Computed values

- rock-salt LuTe (Fm-3m), structure optimized with r2SCAN: LAK (remark: without dispersion, so weakly bound layers or chains may lie too far apart; the lattice has imaginary phonons at 295 K in one or more functionals) areal ballistic conductance for transport normal to the (001) plane 0.596 ×10¹⁵ S/m², areal ballistic conductance for transport normal to the (110) plane 0.663 ×10¹⁵ S/m², areal ballistic conductance for transport normal to the (111) plane 0.697 ×10¹⁵ S/m²
- SiO2 on the polar faces of 4H-SiC (model 4), C atom (bonded to 1 H at 1.09 Å and 3 C at 1.64 Å; 0.9 Å into the 4H-SiC from the interface at the Si face (0001) of 4H-SiC) in a stack: HSE06 (remark: one small model of the interface) ground-state intrinsic atomic orbital (IAO) charge on the carbon atom -0.10 e
- bare tungsten(110), reaction MoOCl4 → MoOCl3* + Cl* at a full inhibitor layer of bis(dimethylamino)dimethylsilane (bound by SiMe2(NMe2)2 → SiC4H12N* + C2H6N*; 1.3 per nm²), surface cell area 1.48 nm²: r2SCAN+rVV10 (remark: not checked against measurements; from a constrained structure, not a true saddle) transition-state energy relative to the separated reactants -4.65 eV
- hexagonal WC (P-6m2), r2SCAN structure: PBEsol + Boltzmann transport with a constant mean free path (remark: the same calculation in r2SCAN missed its lab check) apparent Hall density at T = 295 K based on the magnitude of the average RH 0.693 ×10²² cm⁻³, ratio of Hall mobility to mean free path (in nm) at 295 K 3.58 cm² V⁻¹ s⁻¹